Simulation summary

r2SCAN on HSE06 geometries run on m-hafnium dioxide, calcium–tantalum complex (CaHf–TaHf), charge 0, spin 1/2, about C1 symmetry, nucleus: Hf with 7 O at 2.04 to 2.26 Å, 3.98 Å from the atom with the most spin (remark: this charge is never the stable one) finished: net spin on the atom (in its Voronoi cell) = 0.006 electrons
DFT (PBEsol) run on amorphous SiO2 with a surface OH density of 4.1 nm⁻², band of the antisymmetric C-H stretch of CH3 bonded to O (6 modes per cell) at the reacting site before the step O-H* + O-Hf(OMe)3* → (O)2Hf(OMe)2* + MeOH (earlier: Hf(OMe)4 monomer binds at O-H and loses OMe as MeOH), slab model with a cell area of 1.5 nm² (remark: such values missed their lab check in r2SCAN+rVV10; one small patch, and a learned potential made the glass) finished: harmonic wavenumber (intensity-weighted mean) = 2981 cm-1
r2SCAN-D4//ωB97X-D3(BJ) run on the gas-phase dissociative ionization e⁻ + V(NtBu)H3 → V(NtBu)H2⁺ (rearranged) + H + 2 e⁻ (remark: not checked against measurements) finished: thermochemical threshold energy at 0 K = 8.67 eV
DD-RSH-CAM run on sphalerite-type cadmium(II) telluride, hydrogen-for-tellurium substitution (HTe) finished: distance from the H atom to its nearest neighbour, Cd (charge +1) = 1.97 Å, displacement of the H atom from the lattice site (charge +1) = 0.98 Å, distance from the H atom to its nearest neighbour, Cd (charge -1) = 1.89 Å, displacement of the H atom from the lattice site (charge -1) = 1.47 Å
r2SCAN meta-GGA run on rhombohedral LaAlO3 [R-3c], Ca on La's site next to interstitial H, charge 0, C1 symmetry, local vibrational mode: the 3rd highest of 3, a bend or wag of H across its bond to O finished: share of the mode's kinetic energy (on the defect's H) = 0.90, share of the mode's kinetic energy (on an O 0.99 Å from the defect's H) = 0.02, angle of the motion from the c axis (for the defect's H) = 52 degrees
HSE06 hybrid DFT run on 3R-molybdenum(IV) sulfide, gold interstitial (Au_i), chemical potentials referenced to the elemental phases (remark: a lower state may be missing; not checked against measurements) finished: formation energy with Fermi level in mid gap = 2.69 eV, most stable charge with Fermi level in mid gap = 1 e, formation energy with Fermi level at valence band top (charge +1) = 2.04 eV
rev-vdW-DF2 run on H2/Al-terminated RuAl(100) with an O precoverage of 22.3 nm⁻², periodic surface cell of 1.07 square nanometres (remark: the surface itself rearranges; may include a further rebuilding of the surface) finished: net Bader charge on the adsorbate = 0.00 e, work function change on adsorption = -0.01 eV, highest harmonic wavenumber of the adsorbate = 4283 cm-1
HSE06 hybrid DFT run on wurtzite ZnO with 16.7% Co on the cation sublattice, zero external stress, random alloy modelled by one Zn40Co8O48 SQS (remark: this method missed its lab check; an electronic state is unsure) finished: calculated band gap (counting any defect levels) = 1.92 eV